First-principles data

Formula; Method; Remark; D_0 [eV]
gas-phase dissociation Hf(OMe)4 → Hf(OMe)3 + OCH3; PBE0-D3(BJ)//ωB97X-D3(BJ); not checked against measurements; 4.87
gas-phase dissociation MoCp(allyl) → Mo(allyl) + Cp; B2GP-PLYP-D3(BJ)//ωB97X-D3(BJ); "not checked against measurements; a ground state's spin is unsure"; 4.39
the gas-phase dissociation V(O)H → VH + O; CCSD(T)//ωB97X-D3(BJ); "not checked against measurements; some of this molecule's thresholds have a large triples correction"; 6.65
gas-phase dissociation Ti(C5Me5)(OMe)3 → Ti(C5Me5)(OMe)2 + OCH3; ωB97M-V//ωB97X-D3(BJ); not checked against measurements; 3.51